Simulation summary

At the PBE level, PtPdNi2Si2Ge2 [Pm] (remark: doubtful: it includes the strain energy of another functional's geometry) shows a ΔH_mix relative to PtPdNi2Ge4 (Pm) and PtPdNi2Si4 (Pm) of 12.15 meV per atom.